DFT results

* K2Te3 (No. 62), substitutional Cs on the K site (Cs_K), substituted fraction x = 1/24: LDA (remark: doubtful: it includes the strain energy of another functional's geometry) substitution energy 0.03 eV